gaseous CoCl(OH)⁻, triplet, anion of: chloro(hydroxo)cobalt
functional: ωB97X-D3(BJ)
Co-Cl distance: 2.187 Å
Co-O distance: 1.846 Å
Cl-Co-O angle: 176 degrees

gaseous CoCl(CO)4
functional: PBE0-D3(BJ)
remark: a ground state's spin is unsure
Co-Cl distance (centre to ligand): 2.244 Å
shortest Co-C distance (centre to ligand): 1.756 Å
longest Co-C distance (centre to ligand): 1.816 Å
intrinsic atomic orbital charge on the central Co: 0.70 e
Bader charge on the central Co: 0.73 e